Simulation summary

Task: estimate the r2SCAN+rVV10 result for EuMg2Bi2 in P-3m1.
Answer: density 6.67 g/cc, energy above the lowest-energy combination of other phases -132 meV/atom and atomisation energy per atom 2.95 eV/atom

Q: What does r2SCAN meta-GGA give for SnP2Se2S4 in P1 (gap: HSE06, wavelength: 589, thickness: 500)?
A: The computed Kane energy parameter of the lowest vertical band-to-band transition is 0.12 eV.

Task: estimate the r2SCAN+rVV10 result for HfOBr2 in P63/mmc.
Answer: magnetization M 0.00 μ_B/atom

Q: What does HSE06 hybrid DFT give for NiCoO2F in P-1?
A: The computed lowest direct bandgap is 3.74 eV.